Simulation summary

one-shot HSE06 on r2SCAN+rVV10 orbitals and geometries gives a free-standing (211) film of 5 cation layers cut from antipolar orthorhombic (Pbca) Hf0.5Zr0.5O2 (indexed on a 10.0 × 5.2 × 5.1 Å cell, Hf and Zr in alternate planes, at -1.5% biaxial strain, bare) (remark: not checked against measurements; the k-mesh can miss a band edge) an electron affinity (from the bulk band edge, face with the higher vacuum level) of 2.65 eV and an electron affinity (from the bulk band edge, face with the lower vacuum level) of 2.59 eV.